[r2SCAN+rVV10] film of GeTe(110) [Fm-3m] on Ba2NF(10-14) [R-3m]: ideal work of separation (W_sep) = 1.20 J m⁻², shortest film–substrate distance = 1.87 Å, dipole-induced potential shift at the interface = 2.89 eV
[r2SCAN+rVV10] film of CaO2(001) [I4/mmm] on MgF2(100) [P42/mnm]: ideal work of separation (W_sep) = 0.25 J m⁻², shortest film–substrate distance = 2.52 Å, dipole-induced potential shift at the interface = -0.08 eV
[r²SCAN] interface between TaAl3 and Ge(111): interfacial energy σ = 1.26 J m⁻²
[r2SCAN+rVV10 with HSE06 band edges] TiN(001) on a SrO(001) (rock salt type) substrate: φ_Bn = 1.37 eV
[r2SCAN+rVV10] R-3m Y2C(10-14) on I4/mmm Ca4Bi2O(001): shortest film–substrate distance = 2.63 Å, dipole-induced potential shift at the interface = 0.09 eV
[r2SCAN+rVV10] film of MoO2(10-1) [P21/c] on AlAs(110) [F-43m] (remark: this method failed a lab check: work of separation): ideal work of separation (W_sep) = 1.00 J m⁻²
[r2SCAN+rVV10] TiAl(101) on SrF2(111) (fluorite structure): interfacial distance = 2.01 Å
[r2SCAN with HSE06 band edges] interface between Pt5Ga3 and diamond(100) (remark: this method failed its lab check): φ_Bn = 4.67 eV, φ_Bp = 0.62 eV